Formula; System; Method; Remark; Bond length O-C [Å]; Bond length O-Si (to the surface) [Å]; Hydrogen-bond length from H to its acceptor (accepted from O) [Å]; Height above the adsorbate-free surface's top heavy atom [Å]
α-cristobalite SiO2(101) surface with 2.4 OSi(CH3)3 and 2.4 OH groups per nm²; "O atom (in COS; bonded to C, and to Si of the surface; accepting an H bond from O) of reacted COS (turned into C2H3OS (with CH3 from the slab, on Si)), θ = 0.61 nm⁻²"; r²SCAN+rVV10; "one of several forms of this termination; other products may be lower"; 1.33; 1.71; 2.24; -1.0